{"formula": "GaAl3Sb3As", "sg": "Pmm2", "xc": "HSE06", "remark": "without LO-TO splitting", "highest phonon wavenumber at q = 0 (without LO–TO splitting) [cm-1]": 350}
{"formula": "Rh2In3", "sg": "P-3m1", "case": "uniaxial strain ∥ [0001]: -2.4%", "xc": "PBEsol", "remark": "without LO-TO splitting", "highest phonon wavenumber at q = 0 (without LO–TO splitting) [cm-1]": 227}